Computed values

r²SCAN gives tetragonal Pd2Pt9Au (P4/mmm) a volume of 15 Å³ per atom.